MS1 run on AuAgMg2S4 (#65) (remark: doubtful: it includes the strain energy of another functional's geometry) finished: ΔEf = -0.7 eV per atom
PET-OMAD-S (machine-learned potential) run on LaAgZn2Si (Imm2) finished: ΔEf = -0.4 eV per atom
LDA run on PbSnAs2 (#160) finished: ΔEf = 0.0 eV per atom
PBEsol run on Sb3AuO6 (P2/m) finished: ΔEf = -1.0 eV per atom
r2SCAN run on Ag2HgSiSe3Te (Cm) finished: ΔEf = -0.3 eV per atom
PBEsol run on GaAlAg2S4 (#121) finished: ΔEf = -0.6 eV per atom
r2SCAN run on Au5Hf3 (#123) finished: ΔEf = -0.6 eV per atom
r2SCAN run on PdPt6Fe (#139) (remark: doubtful: it includes the strain energy of another functional's geometry) finished: ΔEf = -0.1 eV per atom
PBEsol run on V4N (Pm-3m) finished: ΔEf = -0.6 eV per atom
PBEsol run on Lu2Se3 (lutetium sesquiselenide) (#148) finished: ΔEf = -1.8 eV per atom
SOGGA run on SnAg2SSe2 (#36) finished: ΔEf = -0.2 eV per atom
LDA run on Sb2NaTe4 (#156) finished: ΔEf = -0.1 eV per atom